First-principles data

HSE06 run on PtGaSi (F-43m), neutral Si vacancy, 48-atom cell (remark: doubtful) finished: density of states within about 0.4 eV of the Fermi energy = 0.328 states/eV per atom
HSE06 run on Au4Al3 (I4/mmm), (110) surface, 4.9 Å film finished: work function = 4.72 eV